CaP4 [P21/c, No. 14] by r2SCAN+D4 => hole conductivity effective mass (directional harmonic mean) 0.570 m_0
YAsO3 [R3m] by DFT (LDA) => hole conductivity effective mass (directional harmonic mean) 2.168 m_0, G_VRH 22.40 GPa, Hill-averaged Young's modulus 61.39 GPa, highest Γ-point phonon frequency of the simulation cell 767.7 cm-1, Hill-averaged Poisson ratio 0.370, polycrystalline longitudinal sound velocity 5.041 km s⁻¹
Pb2Sn2Se3Te [Cm] by r2SCAN+rVV10 (remark: doubtful: the gap is so narrow that the bands may be inverted) => hole conductivity effective mass (directional harmonic mean) 0.111 m_0
Ca2SCl2 [R-3m, No. 166] by r2SCAN+D3(BJ) (remark: doubtful) => hole conductivity effective mass (directional harmonic mean) 1.019 m_0
ZnMg3SeTe2S [Pm, No. 6] by TASK => hole conductivity effective mass (directional harmonic mean) 0.638 m_0
magnesium metagermanate (MgGeO3) [P21/m, No. 11] by r2SCAN+D3(BJ) => hole conductivity effective mass (directional harmonic mean) 3.546 m_0
Ba2Ag2SeTeF2 [P4mm, No. 99] by WC => hole conductivity effective mass (directional harmonic mean) 0.505 m_0
Mg2Zn3S2Se3 [R3m, No. 160] by DFT-PBEsol => hole conductivity effective mass (directional harmonic mean) 0.394 m_0
Cs4Na2AsP [P-6m2, No. 187] by PBEsol+D3(BJ) => hole conductivity effective mass (directional harmonic mean) 2.429 m_0
KNaLiAsS4 [I-4, No. 82] by r2SCAN+rVV10 => hole conductivity effective mass (directional harmonic mean) 1.764 m_0
NaAg3TiS4 [P-43m] by DFT-PBEsol => hole conductivity effective mass (directional harmonic mean) 0.661 m_0, G_VRH 13.29 GPa, Hill-averaged Young's modulus 35.98 GPa, elastic stiffness constant C11 70.11 GPa, elastic stiffness constant C12 26.25 GPa
Cd2SiGePAs3 [P1, No. 1] by WC => hole conductivity effective mass (directional harmonic mean) 0.077 m_0
LaLu3S8 [P1, No. 1] by vdW-DF2 => hole conductivity effective mass (directional harmonic mean) 1.185 m_0
Fr2Li2Hg2TeSe3 [C2, No. 5] by DFT-PBEsol => hole conductivity effective mass (directional harmonic mean) 0.342 m_0, G_VRH 13.52 GPa, Hill-averaged Young's modulus 34.04 GPa, highest Γ-point phonon frequency of the simulation cell 295.4 cm-1, ΔH_mix relative to FrLiHgSe2 (I-4m2) and FrLiHgTe2 (I-4m2) 6.406 meV/atom, Hill-averaged Poisson ratio 0.260
Ca6HfSe8 [Fm-3m] by DFT (r2SCAN) => hole conductivity effective mass (directional harmonic mean) 0.525 m_0, highest Γ-point phonon frequency of the simulation cell 264.6 cm-1
Ca2CdSO6 [R-3, No. 148] by r2SCAN+D3(BJ) => hole conductivity effective mass (directional harmonic mean) 2.499 m_0